DFT results

When an O atom (neighbours Zn at 1.93 Å (which has 4 O), In at 2.18 Å (5 O), In at 2.22 Å (5 O), In at 2.44 Å (6 O); 2.55 Å from the defect) at interstitial H (charge -1; as H on metal; nearest metals In at 1.9 Å, In at 2.1 Å, In at 3.6 Å, In at 3.7 Å and In at 3.8 Å) in amorphous indium zinc oxide with an atomic In:Zn ratio of 2:1 is calculated with DFT-r2SCAN (remark: not checked against measurements; a learned potential made the glass; usually not the lowest form at this charge; without the cell's charged background, about 0.2 eV higher per unit of positive charge; with the core hole its sign may differ), the initial-state O 1s binding energy relative to the average for oxygen in the defect-free film is -0.40 eV and the initial-state chemical shift of the O 1s XPS binding energy from the same atom's defect-free value is -0.47 eV. When an O atom (bonded to 3 Ga; 2.97 Å from the defect) at an O vacancy holding two H (charge +2; as one H on metal and a hydroxyl; the missing O was bonded to 1 Ga and 2 Zn; nearest metals Ga at 1.8 Å, Zn at 2.5 Å, Zn at 2.8 Å, In at 3.1 Å and Ga at 3.7 Å) in underdense amorphous InGaZnO₄ of density 4.75 g/cm³ is calculated with DFT-r2SCAN (remark: not checked against measurements; a learned potential made the glass; without the cell's charged background, about 0.2 eV higher per unit of positive charge; with the core hole its sign may differ), the initial-state O 1s binding energy relative to the average for oxygen in the defect-free film is 0.64 eV and the initial-state chemical shift of the O 1s XPS binding energy from the same atom's defect-free value is 0.31 eV. We ran DFT-r2SCAN on an O atom (bonded to 2 In and 1 Ga; 3.38 Å from the defect) at interstitial H (charge -1; as a hydroxyl; nearest metals Zn at 2.2 Å, In at 2.4 Å, In at 2.6 Å, Ga at 2.7 Å and Zn at 3.2 Å) in amorphous oxide with a metal composition of In:Ga:Zn = 4:1:1 (remark: not checked against measurements; a learned potential made the glass; the structure isn't a minimum in HSE06; metals trap two of the electrons, and in HSE06 such forms are almost never as stable as charge +1; includes a lasting rearrangement of the glass; without the cell's charged background, about 0.2 eV higher per unit of positive charge; with the core hole its sign may differ) and found that its initial-state O 1s binding energy relative to the average for oxygen in the defect-free film is -0.13 eV and its initial-state chemical shift of the O 1s XPS binding energy from the same atom's defect-free value is 0.05 eV. We ran DFT-r2SCAN on an O atom (of a hydroxyl; neighbours Zn at 2.04 Å (which has 4 O), Zn at 2.05 Å (4 O), In at 2.24 Å (6 O); H at 0.970 Å; 0.97 Å from the defect) at interstitial H (charge +1; as a hydroxyl; nearest metals Zn at 2.5 Å, Zn at 2.5 Å, In at 2.8 Å, In at 2.9 Å and In at 3.1 Å) in amorphous In-Zn oxide (In:Zn = 1:1) (remark: not checked against measurements; a learned potential made the glass; without the cell's charged background, about 0.2 eV higher per unit of positive charge; with the core hole its sign may differ) and found that its initial-state O 1s binding energy relative to the average for oxygen in the defect-free film is 1.16 eV and its initial-state chemical shift of the O 1s XPS binding energy from the same atom's defect-free value is 1.24 eV. We ran DFT-r2SCAN on interstitial H (charge -1) in amorphous oxide with a metal composition of In:Ga:Zn = 2:2:1 (remark: not checked against measurements; a learned potential made the glass; without the cell's charged background, about 0.2 eV higher per unit of positive charge; with the core hole its sign may differ; some sites aren't minima in HSE06; some sites include a lasting rearrangement of the glass; most sites probably have a lower form) and found that its initial-state O 1s core-level shift (CLS) in binding energy versus the same atoms in the pristine host, averaged first over O within a 4 Å radius of the defect and then over 32 defect sites is -0.11 eV, its initial-state O 1s binding energy shift (averaged over O atoms within 4 Å of the defect, relative to the same atoms in the defect-free structure, minimum of 32 sites) is -0.27 eV and its highest of 32 per-site averages of the initial-state O 1s XPS binding energy shift for oxygen within 4 Å of the defect, with respect to the same atoms in its absence is 0.16 eV. When an O atom (bonded to 1 In, 2 Ga and 1 Zn; 3.93 Å from the defect) at an O vacancy holding one H (charge +1; as H on metal; the missing O was bonded to 3 Ga; nearest metals Ga at 1.9 Å, Ga at 2.3 Å, Ga at 2.3 Å, Zn at 2.5 Å and Ga at 3.4 Å) in amorphous oxide with a metal composition of In:Ga:Zn = 1:2:1 is calculated with DFT-r2SCAN (remark: not checked against measurements; a learned potential made the glass; without the cell's charged background, about 0.2 eV higher per unit of positive charge; with the core hole its sign may differ), the initial-state O 1s binding energy relative to the average for oxygen in the defect-free film is -0.10 eV and the initial-state chemical shift of the O 1s XPS binding energy from the same atom's defect-free value is 0.13 eV. We ran DFT-r2SCAN on an O atom (bonded to 1 In and 2 Ga; 2.55 Å from the defect) at interstitial H (charge +1; as a hydroxyl; nearest metals Ga at 2.6 Å, Zn at 2.6 Å, Ga at 2.6 Å, Ga at 2.9 Å and Ga at 3.3 Å) in amorphous In-Ga-Zn oxide (In:Ga:Zn = 2:3:1) (remark: not checked against measurements; a learned potential made the glass; without the cell's charged background, about 0.2 eV higher per unit of positive charge; with the core hole its sign may differ) and found that its initial-state O 1s binding energy relative to the average for oxygen in the defect-free film is -0.04 eV and its initial-state chemical shift of the O 1s XPS binding energy from the same atom's defect-free value is 0.43 eV. We ran DFT-r2SCAN on an O atom (bonded to 3 Ga; 2.22 Å from the defect) at an O vacancy (charge +2; the missing O was bonded to 4 Ga; nearest metals Ga at 2.1 Å, Ga at 2.1 Å, Ga at 2.1 Å, Ga at 2.2 Å and Ga at 3.3 Å) in amorphous indium gallium oxide with an atomic In:Ga ratio of 1:2 (remark: not checked against measurements; a learned potential made the glass; without the cell's charged background, about 0.2 eV higher per unit of positive charge; with the core hole its sign may differ) and found that its initial-state O 1s binding energy relative to the average for oxygen in the defect-free film is 0.50 eV and its initial-state chemical shift of the O 1s XPS binding energy from the same atom's defect-free value is 0.68 eV. When an O atom (bonded to 1 In, 1 Ga and 1 Zn; 2.96 Å from the defect) at an O vacancy holding one H (charge +1; as H on metal; the missing O was bonded to 1 In, 1 Ga and 2 Zn; nearest metals In at 2.0 Å, Zn at 2.3 Å, Zn at 2.4 Å, Ga at 2.7 Å and Zn at 3.5 Å) in amorphous oxide with a metal composition of In:Ga:Zn = 1:1:2 is calculated with DFT-r2SCAN (remark: not checked against measurements; a learned potential made the glass; includes a lasting rearrangement of the glass; without the cell's charged background, about 0.2 eV higher per unit of positive charge; with the core hole its sign may differ), the initial-state O 1s binding energy relative to the average for oxygen in the defect-free film is -0.13 eV and the initial-state chemical shift of the O 1s XPS binding energy from the same atom's defect-free value is 0.12 eV. We ran DFT-r2SCAN on an O atom (bonded to 1 Ga and 2 Zn; 3.81 Å from the defect) at interstitial H (charge +1; as a hydroxyl; nearest metals Zn at 2.4 Å, Zn at 2.4 Å, Zn at 2.6 Å, Zn at 2.8 Å and Zn at 2.8 Å) in amorphous gallium zinc oxide with an atomic Ga:Zn ratio of 1:5 (remark: not checked against measurements; a learned potential made the glass; includes a lasting rearrangement of the glass; without the cell's charged background, about 0.2 eV higher per unit of positive charge; with the core hole its sign may differ) and found that its initial-state O 1s binding energy relative to the average for oxygen in the defect-free film is 0.00 eV and its initial-state chemical shift of the O 1s XPS binding energy from the same atom's defect-free value is 0.04 eV. We ran DFT-r2SCAN on an O atom (bonded to 3 Ga; 2.88 Å from the defect) at interstitial H (charge -1; as a hydroxyl; nearest metals Ga at 2.4 Å, Ga at 2.4 Å, Ga at 2.5 Å, Ga at 2.8 Å and Ga at 3.2 Å) in amorphous Ga2O3 (remark: not checked against measurements; a learned potential made the glass; metals trap two of the electrons, and in HSE06 such forms are almost never as stable as charge +1; includes a lasting rearrangement of the glass; without the cell's charged background, about 0.2 eV higher per unit of positive charge; with the core hole its sign may differ) and found that its initial-state O 1s binding energy relative to the average for oxygen in the defect-free film is 0.65 eV and its initial-state chemical shift of the O 1s XPS binding energy from the same atom's defect-free value is -0.25 eV. We ran DFT-r2SCAN on an O atom (bonded to 1 Ga and 2 Zn; 2.51 Å from the defect) at interstitial H (charge +1; as a hydroxyl; nearest metals Zn at 2.3 Å, Zn at 2.4 Å, Zn at 2.5 Å, Zn at 2.8 Å and Zn at 3.2 Å) in amorphous gallium zinc oxide with an atomic Ga:Zn ratio of 1:1 (remark: not checked against measurements; a learned potential made the glass; without the cell's charged background, about 0.2 eV higher per unit of positive charge; with the core hole its sign may differ) and found that its initial-state O 1s binding energy relative to the average for oxygen in the defect-free film is -0.67 eV and its initial-state chemical shift of the O 1s XPS binding energy from the same atom's defect-free value is 0.37 eV.